Simulation summary

Crystal	Case	Theory	Remark	ΔE_seg from the slab center, negative if favorable [eV per Ta]
freestanding anatase-phase (I41/amd) TiO2 nanosheet with (101) faces and 6 cation layers	2×1 cell, bare, doped with 1 Ta for Ti and 1 N for O per 39 Å² cell, dopants in the outermost cation layer	PBEsol on r2SCAN+rVV10 geometries	the same calculation in r2SCAN+rVV10 missed its lab check	-0.276